DFT results

According to RPBE, strontium hafnium oxide in No. 194 (lattice parameters set to SrTiO3 values) has a hole effective mass mh* harmonically averaged over directions of 1.528 m₀.
At the LDA level, CsHg4As3 in P4/mmm shows a density of states within about 0.2 eV of the Fermi energy of 0.384 states/eV per atom.
According to GGA-PBEsol, WRuN2 in No. 156 has a bulk elastic modulus of 293 GPa.
At the PW91 level, LuBiSc2O6 in No. 155 shows a volume per atom of 13.0 Å3/atom.
According to LDA, BaSrAu10 in P6/mmm has a density of states within about 0.4 eV of the Fermi energy of 0.371 states/eV per atom.
In experiments on LiBiO3 (Pccn), the optical gap is 1.8 eV (diffuse reflectance). According to HSE06@PBE, LiBiO3 in R-3c has a calculated minimum direct energy gap of 1.511 eV.
According to PET-OMAD-S (machine-learned potential), Pb3NBi in No. 221 (remark: without LO-TO splitting) has a highest Γ-point phonon frequency of 70 cm⁻¹.
According to GGA-PBE, Lu2ScAlO6 in P4/mmm has an E_f of -3.00 eV per atom.